compound	symmetry	system	method	ΔM_tot per vacancy [μ_B]
Cu4 Se5 Te1	#59	neutral Cu vacancy	r2SCAN	0.00
Cu1 K2 Se4 Ta1	#70	neutral Cu vacancy	r2SCAN	0.00
B1 YN	-	neutral N vacancy	r²SCAN+rVV10	0.00
Ga1 In3 Sb2 Sn1 Te1	#8	neutral Te vacancy	r²SCAN+rVV10	0.00
Ga1 Ni2 O4	#227	neutral O vacancy	r2SCAN	0.00
Ge1 Mg2 Se4	#121	neutral Se vacancy	r²SCAN+rVV10	0.00
N6 Sc1 Ta3	#11	neutral N vacancy	r2SCAN	0.00
Ca2 Pd2 Si1	#43	neutral Ca vacancy	LDA	0.00
Mo1 O6 V3	#146	neutral Mo vacancy	r2SCAN	2.64
Ge1 La1 N1 Ni1	#129	neutral N vacancy	r2SCAN	0.33
Hf3 N8 Sc5	#166	neutral N vacancy	r2SCAN	0.00
Al1 Cd1 Sb1 Te1	#160	neutral Cd vacancy	r²SCAN+rVV10	0.97
Ba1 O12 Pb2 S3	#1	neutral O vacancy	r2SCAN	0.00
Cu2InAlTe4	I-4	neutral Te vacancy	r²SCAN+rVV10	0.00
In2 Ir2 O7	#227	neutral O vacancy	r2SCAN	-2
In1 Sb1 Se2	#166	neutral Sb vacancy	r²SCAN+rVV10	0.00
Al2 Bi1 Sb1	#122	neutral Al vacancy	r²SCAN+rVV10	0.00
β-Si3N4	-	neutral N vacancy	r2SCAN	1
Mg4 Mn1 Se1 Te4	#82	neutral Mn vacancy	r²SCAN+rVV10	3
Ag1 Sb1 Se1	#62	neutral Ag vacancy	r2SCAN	0.00
Ge1 Mg2 N4 Si1	#31	neutral N vacancy	r2SCAN	1
AcTe2S	Cmcm	neutral S vacancy	r2SCAN	0.00
Hf6 N1 O1	#148	neutral N vacancy	r2SCAN	0.00
Li2 Mn4 N3	#14	neutral N vacancy	r2SCAN	0.66